Computed values

trigonal In₂TiF₆ (No. 164) | PET-MAD-S 1.6 (machine-learned potential) | energy of formation: -2.9 eV/atom
cubic Cs₂ReCl₆ (No. 225) | LDA (remark: doubtful: it includes the strain energy of another functional's geometry) | energy of formation: -1.5 eV/atom
orthorhombic VFe (No. 74) | SCAN (remark: doubtful: it includes the strain energy of another functional's geometry) | energy of formation: -0.1 eV/atom
LaCoPtSi2 (P4/nmm) | HSE06 | energy of formation: -0.9 eV/atom
SrZn2Te3 (P-3m1) | r2SCAN | energy of formation: -0.7 eV/atom
hexagonal Y₃IrCuNiAl₃ (No. 189) | PBEsol | energy of formation: -0.6 eV/atom
tetragonal TaAg₆Sb (No. 123) | WC (remark: doubtful: it includes the strain energy of another functional's geometry) | energy of formation: 0.3 eV/atom
tetragonal Ru₃Ni (No. 123) | rMS-RPBEl (remark: doubtful: it includes the strain energy of another functional's geometry) | energy of formation: 0.2 eV/atom
tetragonal BaPbIrGe₂ (No. 107) | optB88-vdW | energy of formation: -0.5 eV/atom
tetragonal InGaAlSb₃ (No. 107) | SCAN (remark: doubtful: it includes the strain energy of another functional's geometry) | energy of formation: 0.0 eV/atom
tau-MnAl (No. 123) | TPSS | energy of formation: -0.3 eV/atom; vs experimental value: MnAl (phase not stated): formation enthalpy -43.4 kJ/mol
Y2OS2 (P4/nmm) | r2SCAN (remark: doubtful: it includes the strain energy of another functional's geometry) | energy of formation: -2.9 eV/atom
orthorhombic ZnCu₂O₃ (No. 65) | r2SCAN | energy of formation: -0.7 eV/atom
trigonal PbCd₂S₃ (No. 156) | HSE06 | energy of formation: -0.6 eV/atom
tetragonal SnIn₂Se₂Te₂ (No. 119) | PET-OMat-S (machine-learned potential) | energy of formation: -0.3 eV/atom
Ni2Cu7 (P-31m) | mBEEF (remark: doubtful: it includes the strain energy of another functional's geometry) | energy of formation: 0.0 eV/atom
cubic Mg₂NiCu (No. 225) | HSE06 | energy of formation: -0.1 eV/atom
Co2Pb3 (P-3m1) | r2SCAN | energy of formation: 0.5 eV/atom
monoclinic NaAgPbSe₂ (No. 13) | PBEsol | energy of formation: -0.5 eV/atom
Ba2CoWO6 (Fm-3m) | TPSS (remark: doubtful: it includes the strain energy of another functional's geometry) | energy of formation: -2.4 eV/atom
TiSnSe (P4/nmm) | r2SCAN | energy of formation: -0.6 eV/atom
Ag3Sb2 (Ibam) | r2SCAN | energy of formation: 0.1 eV/atom
trigonal ordered CdS₀.₇₅Se₀.₂₅ (No. 156) | r2SCAN (remark: doubtful: it includes the strain energy of another functional's geometry) | energy of formation: -0.8 eV/atom
cubic CsKMoBr₆ (No. 216) | PBEsol | energy of formation: -1.3 eV/atom
rhombohedral Sc₂O₃ (No. 167) | MACE-MPA-0+D3(BJ) (machine-learned potential) | energy of formation: -3.8 eV/atom; vs experimental value: Sc2O3 (Ia-3): formation enthalpy -1908 kJ/mol
trigonal ZnCd₃STe₃ (No. 156) | PET-OMat-S (machine-learned potential) | energy of formation: -0.4 eV/atom
orthorhombic Mg₅Ag₃ (No. 65) | LDA (remark: doubtful: it includes the strain energy of another functional's geometry) | energy of formation: -0.2 eV/atom
Ir2Co3Ag (P3m1) | OFR2 | energy of formation: 0.2 eV/atom
trigonal Sc₄Sb₂AsP (No. 164) | LDA (remark: doubtful: it includes the strain energy of another functional's geometry) | energy of formation: -1.2 eV/atom
tetragonal CoNiAgAl₃ (No. 139), I4/mmm ordering, 100% unlike pairs | r2SCAN | energy of formation: -0.4 eV/atom
MgFePdPt (Pmmm) | r2SCAN | energy of formation: -0.5 eV/atom
trigonal IrCoCu₂Al₆ (No. 164), P-3m1 ordering, 0% unlike pairs | MACE-MPA-0 (machine-learned potential) | energy of formation: -0.5 eV/atom